Ba2GaVO6 (Fm-3m)
functional: PET-MAD-S 1.6 (machine-learned potential)
Voigt–Reuss–Hill shear modulus: 104.6 GPa
Hill-averaged Young's modulus: 260.3 GPa
elastic stiffness c11: 265.2 GPa
elastic stiffness c12: 122.1 GPa
elastic stiffness c44: 134.9 GPa

InGaSSe (P-6m2)
functional: rVV10
Voigt–Reuss–Hill shear modulus: 15.99 GPa
Hill-averaged Young's modulus: 40.92 GPa
elastic stiffness c11: 77.40 GPa
elastic stiffness c12: 24.10 GPa